Calculated properties

Task: estimate the r2SCAN+U result for Rb2Ni2TeO6 (space group C2/m) (at 600 K).
Answer: frequency below which heat is carried (50%) 76 cm-1 and frequency below which heat is carried (90%) 222 cm-1

Q: What does r2SCAN+rVV10 give for SnP₂Se₃S₃ (space group R3, rhombohedral) (for T = 600 K)?
A: The frequency below which heat is carried (50%) is 32 cm-1 and the frequency below which heat is carried (90%) is 60 cm-1.

Q: What does r2SCAN give for Ba₂ZnIrO₆ (space group Fm3̄m, cubic) (for T = 300 K)?
A: The frequency below which heat is carried (50%) is 77 cm-1 and the frequency below which heat is carried (90%) is 186 cm-1.

Q: What does r2SCAN give for Hf₂FePtSb₂ (space group I4̄2d, tetragonal) (for T = 300 K)?
A: The frequency below which heat is carried (50%) is 56 cm-1 and the frequency below which heat is carried (90%) is 125 cm-1.

Task: estimate the r2SCAN result for MgScCrS4 (space group Imma) (at 600 K).
Answer: frequency below which heat is carried (50%) 54 cm-1 and frequency below which heat is carried (90%) 150 cm-1

Task: estimate the r2SCAN+U result for FeInF₆ (space group P3̄1c, trigonal) (for T = 300 K).
Answer: frequency below which heat is carried (50%) 54 cm-1 and frequency below which heat is carried (90%) 119 cm-1

Q: What does r2SCAN+rVV10 give for FeIn₂TeSe₃ (space group P1, triclinic) (for T = 300 K)?
A: The frequency below which heat is carried (50%) is 30 cm-1 and the frequency below which heat is carried (90%) is 56 cm-1.